First-principles data

tetragonal Zr6CoZn in I4/mmm, no. 139 / DFT (r2SCAN) / number of 4d electrons per zirconium atom in filled states: 3.2 / zirconium 4d band centre (filled states only, Fermi level at zero): -1.55 eV / number of 3d electrons per cobalt atom in filled states: 7.7 / cobalt 3d band centre (filled states only, Fermi level at zero): -2.39 eV / number of 3d electrons per zinc atom in filled states: 9.9 / zinc 3d band centre (filled states only, Fermi level at zero): -7.48 eV
monoclinic Ca2RhSb2 in C2/m, no. 12 / r2SCAN+rVV10 / number of 4d electrons per rhodium atom in filled states: 8.7 / rhodium 4d band centre (filled states only, Fermi level at zero): -2.35 eV / number of 5s electrons per antimony atom in filled states: 1.7 / antimony 5s band centre (filled states only, Fermi level at zero): -9.94 eV / number of 5p electrons per antimony atom in filled states: 4.1 / antimony 5p band centre (filled states only, Fermi level at zero): -3.25 eV
UBi in Pm-3m / r2SCAN+rVV10 / number of 6d electrons per uranium atom in filled states: 2.6 / number of 5f electrons per uranium atom in filled states: 3.0 / uranium 5f band centre (filled states only, Fermi level at zero): -0.61 eV / number of 6s electrons per bismuth atom in filled states: 1.5 / bismuth 6s band centre (filled states only, Fermi level at zero): -10.84 eV / number of 6p electrons per bismuth atom in filled states: 3.2
tetragonal PtAlCrO6 in P42nm, no. 102 / DFT (r2SCAN) / number of 5d electrons per platinum atom in filled states: 7.4 / platinum 5d band centre (filled states only, Fermi level at zero): -4.47 eV / number of 3p electrons per aluminum atom in filled states: 0.6 / aluminum 3p band centre (filled states only, Fermi level at zero): -5.16 eV / number of 3d electrons per chromium atom in filled states: 3.9 / chromium 3d band centre (filled states only, Fermi level at zero): -3.41 eV
cubic TiMnRuGa in F-43m, no. 216 / DFT (r2SCAN) / number of 4s electrons per gallium atom in filled states: 1.2 / gallium 4s band centre (filled states only, Fermi level at zero): -7.74 eV / number of 4p electrons per gallium atom in filled states: 2.6 / gallium 4p band centre (filled states only, Fermi level at zero): -3.63 eV
C9H12N2O5 in P21 / r2SCAN+rVV10 / number of 2p electrons per carbon atom in filled states: 2.5 / band center ε_2p − E_VBM of occupied C states: -4.83 eV / number of 1s electrons per hydrogen atom in filled states: 0.6 / band center ε_1s − E_VBM of occupied H states: -5.17 eV / number of 2p electrons per oxygen atom in filled states: 4.7 / band center ε_2p − E_VBM of occupied O states: -3.09 eV
PbPt2O4 in P-1 / DFT (r2SCAN) / number of 2p electrons per oxygen atom in filled states: 4.9 / oxygen 2p band centre (filled states only, Fermi level at zero): -4.48 eV
monoclinic C13H8CuF3N2Se in C2/m, no. 12 / r2SCAN+rVV10 / number of 2p electrons per carbon atom in filled states: 2.4 / band center ε_2p − E_VBM of occupied C states: -6.47 eV / number of 4p electrons per selenium atom in filled states: 4.5 / band center ε_4p − E_VBM of occupied Se states: -3.11 eV / number of 2p electrons per fluorine atom in filled states: 4.9 / band center ε_2p − E_VBM of occupied F states: -7.71 eV
trigonal NaBiMgCl6 in P-31c, no. 163 / r2SCAN+rVV10 / number of 6s electrons per bismuth atom in filled states: 2.0 / band center ε_6s − E_VBM of occupied Bi states: -8.63 eV / number of 6p electrons per bismuth atom in filled states: 1.8 / number of 3p electrons per chlorine atom in filled states: 5.6 / band center ε_3p − E_VBM of occupied Cl states: -1.67 eV
cubic CuPd5Se8 in F-43m, no. 216 / DFT (r2SCAN) / number of 3d electrons per copper atom in filled states: 9.7 / copper 3d band centre (filled states only, Fermi level at zero): -2.63 eV / number of 4d electrons per palladium atom in filled states: 8.8 / palladium 4d band centre (filled states only, Fermi level at zero): -3.78 eV / number of 4p electrons per selenium atom in filled states: 4.4 / selenium 4p band centre (filled states only, Fermi level at zero): -3.79 eV
monoclinic Zr2AlSn in P21/m, no. 11 / DFT (r2SCAN) / number of 5p electrons per tin atom in filled states: 2.9 / tin 5p band centre (filled states only, Fermi level at zero): -2.96 eV
monoclinic AuV2Te6 in C2/m, no. 12 / r2SCAN+rVV10 / number of 5p electrons per tellurium atom in filled states: 4.3 / tellurium 5p band centre (filled states only, Fermi level at zero): -2.83 eV
orthorhombic TbPdSn in Pnma, no. 62 / DFT (r2SCAN) / number of 5p electrons per tin atom in filled states: 3.0 / tin 5p band centre (filled states only, Fermi level at zero): -2.58 eV
tetragonal KCo2As2 in I4/mmm, no. 139 / DFT (r2SCAN) / number of 4p electrons per arsenic atom in filled states: 3.8 / arsenic 4p band centre (filled states only, Fermi level at zero): -3.97 eV
Rb2MgPu3O12 in P-1 / r2SCAN+U / number of 4p electrons per rubidium atom in filled states: 6.0 / band center ε_4p − E_VBM of occupied Rb states: -9.80 eV / number of 6d electrons per plutonium atom in filled states: 1.6 / band center ε_6d − E_VBM of occupied Pu states: -3.75 eV / number of 5f electrons per plutonium atom in filled states: 4.8 / band center ε_5f − E_VBM of occupied Pu states: -2.21 eV
monoclinic V(NH3)3F3 in P21/c, no. 14 / r2SCAN+U+rVV10 / number of 2p electrons per fluorine atom in filled states: 5.6 / band center ε_2p − E_VBM of occupied F states: -4.64 eV